We ran rVV10 on a nanosheet of monoclinic diindium pentatelluride (C2/m, No. 12) (number of layers: 4) and found that its calculated minimum direct energy gap is 0.894 eV. When the (110) facet of triclinic CsSnS3 (P-1, No. 2) (thickness t = 14.4 Å) is calculated with LDA, the electron affinity (EA) is 3.49 eV. When a neutral carbon monovacancy (v_C) in hexagonal Zr3VC2 (P63/mmc, No. 194) (36-site supercell) is calculated with GGA-PBEsol (remark: not the ground state; doubtful: the cells may differ in a second way, such as a distortion that only some of them made, so their differences needn't come from the stated change), the density of electronic states g(E) within roughly 0.4 eV on either side of the Fermi level is 0.731 states/eV per atom, the spin polarisation of the electronic states near the Fermi level is 5.77 %, the total magnetic moment per cell is 4.329 μ_B and the maximum local spin moment is 1.051 μ_B. When the (11-20) facet of hexagonal Ti4SnPN2 (P-6m2, No. 187) (thickness t = 4.7 Å) is calculated with HSE06, the E_vac − EF is 3.71 eV. We ran LAK on a neutral interstitial hydrogen atom (H_i) in hexagonal AuCoO2 (P63/mmc, No. 194) (32-atom simulation cell, with respect to the elemental phases) (remark: doubtful: it includes the strain energy of another functional's geometry) and found that its energy of formation is 1.55 eV. When trigonal Au4In3Sb3 (P3m1, No. 156) is calculated with r²SCAN, the density of electronic states g(E) within roughly 0.4 eV on either side of the Fermi level is 0.338 states/eV per atom. When Hf3ZrIr4Sb4 (P-42m) is calculated with HSE12s+SOC, the excess enthalpy over a mechanical mixture of P-42m HfIrSb and P-42m ZrIrSb is 13.28 meV/atom. We ran optB88-vdW on a nanosheet of rhombohedral HfSnPtSe6 (R3, No. 146) (number of layers: 2) and found that its ionization energy is 5.91 eV. We ran HISS on the (11-20) facet of trigonal CoAu2AgIn (P3m1, No. 156) (thickness t = 8.7 Å) and found that its net spin moment is 0.41 μB per atom. We ran HSE06 on VCrCl4I2 (C2/m) (remark: not the ground state; doubtful) and found that its electron effective mass m* is 0.63 m_0. When a neutral interstitial hydrogen atom (H_i) in orthorhombic In4GaN5 (Imm2, No. 44) (30-atom simulation cell, with respect to the elemental phases) is calculated with r²SCAN+D3(BJ)-ATM, the energy of formation is 0.71 eV. When the (11-20) facet of hexagonal cesium trichlorovanadate(II) (thickness t = 14.4 Å) is calculated with HSE06 (remark: not the ground state), the specific surface energy is 0.15 J/m^2. When an oxygen-on-fluorine substitution (O_F) in trigonal rubidium hexafluorozirconate (P-3m1, No. 164) (1 out of 18) is calculated with r²SCAN, the total magnetic moment per cell is 1 μ_B and the maximum local spin moment is 0.866 μ_B. When the (0001) facet of rhombohedral YLuO3 (R-3, No. 148) (thickness t = 5.0 Å) is calculated with HSE06, the specific surface energy is 1.41 J/m^2. When a (100) film of ScAuAg (about 9 Å thick) is calculated with GGA-PBEsol, the unit-cell parameter a is 3.512 Å, the b-axis lattice constant is 8.737 Å, the nearest-neighbor distance averaged over all atoms is 2.766 Å and the thickness between the outermost atoms is 6.989 Å. When a neutral As-on-In antisite (site 2 of 4) in In4Al3P3As4 (P1) (42-atom cell, from the pure elements) is calculated with r²SCAN, the energy of formation is 1.93 eV.